First-principles data

| formula | system | functional | remark | result |
|---|---|---|---|---|
| gaseous SiEt(OMe) | name: ethyl(methoxo)silicon | ωB97X-D3(BJ) | - | Hirshfeld charge q(Si) 0.23 e; Hirshfeld partial charge on the ethyl (Et) ligand -0.10 e; total Hirshfeld charge of the OCH₃ ligand -0.13 e |
| gaseous SiPh | name: phenylsilicon | ωB97X-D3(BJ) | - | Hirshfeld charge q(Si) 0.11 e; Hirshfeld charge on the phenyl ligand -0.11 e; Hirshfeld atomic spin population of silicon 0.88; Hirshfeld spin population on the phenyl ligand 0.12 |
| gaseous SiI⁺ | singlet, cation of: iodosilylidyne radical | ωB97X-D3(BJ) | - | Hirshfeld charge q(Si) 0.67 e; Hirshfeld charge q(I) 0.33 e |
| gaseous SiF3(OEt)⁺ | doublet, cation of: ethoxytrifluorosilane | ωB97X-D3(BJ) | - | Hirshfeld charge q(Si) 0.77 e; Hirshfeld partial charge on each fluorine atom -0.13 e; partial charge of the coordinated ethoxy group in the Hirshfeld scheme 0.61 e; Hirshfeld atomic spin population of silicon 0.02; per-atom F Hirshfeld spin population 0.01; integrated Hirshfeld spin density on the ethoxo ligand 0.96 |
| gaseous SiMe2F2⁺ | doublet, cation of: difluorodimethylsilane | ωB97X-D3(BJ) | - | Hirshfeld charge q(Si) 0.69 e; least positive Hirshfeld charge on one methyl ligand 0.16 e; most positive sum of stockholder (Hirshfeld) atomic charges over one methyl ligand 0.38 e; Hirshfeld partial charge on each fluorine atom -0.12 e; Hirshfeld atomic spin population of silicon 0.17; lowest methyl ligand spin population (Hirshfeld) 0.13 |
| gaseous SiCl2(NCMe) | name: (acetonitrile)dichlorosilicon | ωB97X-D3(BJ) | - | Hirshfeld charge q(Si) 0.14 e; Hirshfeld partial charge on each chlorine atom -0.22 e; Hirshfeld charge on the acetonitrile ligand 0.29 e |
| gaseous Si(iPr)F3 | name: trifluoro(isopropyl)silane | ωB97X-D3(BJ) | - | Hirshfeld charge q(Si) 0.57 e; Hirshfeld charge of the iPr ligand 0.01 e; Hirshfeld partial charge on each fluorine atom -0.19 e |
| gaseous SiH(NHtBu) | name: (tert-butylamido)hydridosilicon | ωB97X-D3(BJ) | - | Hirshfeld charge q(Si) 0.14 e; Hirshfeld charge of the lone H atom attached to the central Si atom -0.12 e; Hirshfeld charge on the tert-butylamido ligand -0.02 e |
| gaseous SiHCl2⁺ | singlet, cation of: dichlorosilyl radical | ωB97X-D3(BJ) | - | Hirshfeld charge q(Si) 0.70 e; Hirshfeld charge q(H) 0.04 e; Hirshfeld partial charge on each chlorine atom 0.13 e |
| gaseous SiCl2⁻ | doublet, anion of: silicon dichloride | ωB97X-D3(BJ) | - | Hirshfeld charge q(Si) -0.29 e; Hirshfeld partial charge on each chlorine atom -0.35 e; Hirshfeld atomic spin population of silicon 0.83; per-atom Cl Hirshfeld spin population 0.08 |
| gaseous SiCl4 | name: silicon tetrachloride | ωB97X-D3(BJ) | - | Hirshfeld charge q(Si) 0.34 e; Hirshfeld partial charge on each chlorine atom -0.09 e |
| gaseous SiCl(NH2) | name: amidochlorosilicon | ωB97X-D3(BJ) | - | Hirshfeld charge q(Si) 0.23 e; Hirshfeld charge q(Cl) -0.18 e; Hirshfeld fragment charge of the amide (NH2) ligand -0.05 e |
| gaseous Si(O)MeCl | name: chloro(methyl)oxosilicon | ωB97X-D3(BJ) | - | Hirshfeld charge q(Si) 0.54 e; Hirshfeld charge q(O) -0.47 e; net Hirshfeld charge on the Me ligand 0.01 e; Hirshfeld charge q(Cl) -0.08 e |
| gaseous SiH3(OMe)⁺ | doublet, cation of: methoxysilane | ωB97X-D3(BJ) | - | Hirshfeld charge q(Si) 0.56 e; Hirshfeld charge of the least positive terminal H on the central Si -0.02 e; maximum partial charge (Hirshfeld) of any monatomic H ligand on the central Si 0.00 e; total Hirshfeld charge of the OCH₃ ligand 0.47 e; Hirshfeld atomic spin population of silicon 0.03; minimum Hirshfeld spin population on a terminal H atom bonded to the central Si 0.00 |
| gaseous Si(NMe2)2(NEtMe) | name: bis(dimethylamido)(ethylmethylamido)silicon | ωB97X-D3(BJ) | - | Hirshfeld charge q(Si) 0.30 e; Hirshfeld charge per dimethylamido ligand -0.09 e; sum of Hirshfeld atomic charges over the ethylmethylamido ligand -0.10 e; Hirshfeld atomic spin population of silicon 0.63; Hirshfeld spin population summed over the atoms of each NMe2 ligand 0.14; Hirshfeld spin population of the ethylmethylamido group 0.12 |
| gaseous SiF2Cl2 | name: dichlorodifluorosilane | ωB97X-D3(BJ) | - | Hirshfeld charge q(Si) 0.50 e; Hirshfeld partial charge on each fluorine atom -0.18 e; Hirshfeld partial charge on each chlorine atom -0.07 e |
| gaseous Si(vinyl)F3⁻ | doublet, anion of: trifluoro(vinyl)silane | ωB97X-D3(BJ) | the ion is at best metastable | Hirshfeld charge q(Si) 0.42 e; net Hirshfeld charge of the vinyl fragment -0.67 e; Hirshfeld partial charge on each fluorine atom -0.25 e; Hirshfeld atomic spin population of silicon 0.15; vinyl ligand spin population (Hirshfeld analysis) 0.81; per-atom F Hirshfeld spin population 0.01 |
| gaseous SiOF(OH) | name: fluoro(hydroxo)oxosilicon | ωB97X-D3(BJ) | - | Hirshfeld charge q(Si) 0.70 e; Hirshfeld charge of the lone O atom attached to the central Si atom -0.48 e; Hirshfeld charge q(F) -0.16 e; Hirshfeld charge of the hydroxo ligand -0.07 e |
| gaseous Si(nPr)Cl2⁻ | singlet, anion of: dichloro(propyl)silicon | ωB97X-D3(BJ) | - | Hirshfeld charge q(Si) -0.07 e; Hirshfeld charge on the propyl ligand -0.30 e; Hirshfeld partial charge on each chlorine atom -0.32 e |
| gaseous SiH(NiPr2)⁻ | doublet, anion of: (diisopropylamido)hydridosilicon | ωB97X-D3(BJ) | more diffuse functions might bind the anion more | Hirshfeld charge q(Si) -0.42 e; Hirshfeld charge of the lone H atom attached to the central Si atom -0.15 e; Hirshfeld charge on the diisopropylamido ligand -0.43 e; Hirshfeld atomic spin population of silicon 0.78; integrated spin density on the monoatomic H ligand of the central Si (Hirshfeld partitioning) 0.04; Hirshfeld spin population on the diisopropylamido ligand 0.19 |
| gaseous SiHFI⁻ | singlet, anion of: fluoroiodosilyl radical | ωB97X-D3(BJ) | - | Hirshfeld charge q(Si) -0.12 e; Hirshfeld charge q(H) -0.16 e; Hirshfeld charge q(F) -0.29 e; Hirshfeld charge q(I) -0.43 e |
| gaseous SiCl2(OH)⁻ | singlet, anion of: dichloro(hydroxo)silicon | ωB97X-D3(BJ) | - | Hirshfeld charge q(Si) -0.02 e; Hirshfeld partial charge on each chlorine atom -0.36 e; Hirshfeld charge of the hydroxo ligand -0.25 e |
| gaseous SiCl(OMe)2⁻ | singlet, anion of: chlorodimethoxosilicon | ωB97X-D3(BJ) | - | Hirshfeld charge q(Si) 0.03 e; Hirshfeld charge q(Cl) -0.39 e; Hirshfeld charge summed over the atoms of a single methoxo ligand -0.32 e |
| gaseous SiF2Br⁺ | singlet, cation of: bromodifluorosilyl radical | ωB97X-D3(BJ) | - | Hirshfeld charge q(Si) 0.88 e; Hirshfeld partial charge on each fluorine atom -0.08 e; Hirshfeld charge q(Br) 0.27 e |
| gaseous SiH(NsBu2)⁻ | doublet, anion of: (di-sec-butylamido)hydridosilicon | ωB97X-D3(BJ) | more diffuse functions might bind the anion more | Hirshfeld charge q(Si) -0.39 e; Hirshfeld charge of the lone H atom attached to the central Si atom -0.15 e; Hirshfeld charge on the di-sec-butylamido ligand -0.46 e; Hirshfeld atomic spin population of silicon 0.75; integrated spin density on the monoatomic H ligand of the central Si (Hirshfeld partitioning) 0.04; Hirshfeld spin population on the di-sec-butylamido ligand 0.21 |
| gaseous SiHI2⁻ | singlet, anion of: diiodosilyl radical | ωB97X-D3(BJ) | - | Hirshfeld charge q(Si) -0.15 e; Hirshfeld charge q(H) -0.14 e; Hirshfeld partial charge on each iodine atom -0.36 e |
| gaseous SiOBr⁺ | singlet, cation of: bromooxosilicon | ωB97X-D3(BJ) | - | Hirshfeld charge q(Si) 0.92 e; Hirshfeld charge q(O) -0.26 e; Hirshfeld charge q(Br) 0.35 e |
| gaseous SiHEt⁻ | doublet, anion of: ethylhydridosilicon | ωB97X-D3(BJ) | - | Hirshfeld charge q(Si) -0.47 e; Hirshfeld charge of the lone H atom attached to the central Si atom -0.17 e; Hirshfeld partial charge on the ethyl (Et) ligand -0.36 e; Hirshfeld atomic spin population of silicon 0.83; integrated spin density on the monoatomic H ligand of the central Si (Hirshfeld partitioning) 0.04; Hirshfeld spin on the Et ligand 0.13 |
| gaseous SiMe3(OH)⁺ | doublet, cation of: hydroxytrimethylsilane | ωB97X-D3(BJ) | - | Hirshfeld charge q(Si) 0.58 e; least positive Hirshfeld charge on one methyl ligand 0.06 e; most positive sum of stockholder (Hirshfeld) atomic charges over one methyl ligand 0.32 e; Hirshfeld charge of the hydroxo ligand -0.04 e; Hirshfeld atomic spin population of silicon 0.15; lowest methyl ligand spin population (Hirshfeld) 0.05 |
| gaseous SiH2F⁺ | singlet, cation of: fluorosilyl radical | ωB97X-D3(BJ) | - | Hirshfeld charge q(Si) 0.99 e; Hirshfeld partial charge on each hydrogen atom 0.05 e; Hirshfeld charge q(F) -0.08 e |
| gaseous SiH3Me | name: methylsilane | ωB97X-D3(BJ) | - | Hirshfeld charge q(Si) 0.30 e; net Hirshfeld charge on each monatomic H ligand of the central Si -0.08 e; net Hirshfeld charge on the Me ligand -0.08 e |
| gaseous SiH(NH2)2 | name: diamidohydridosilicon | ωB97X-D3(BJ) | - | Hirshfeld charge q(Si) 0.27 e; Hirshfeld charge of the lone H atom attached to the central Si atom -0.09 e; charge on each amido ligand (Hirshfeld) -0.08 e; Hirshfeld atomic spin population of silicon 0.71; integrated spin density on the monoatomic H ligand of the central Si (Hirshfeld partitioning) 0.09; spin population per NH2 ligand (Hirshfeld) 0.11 |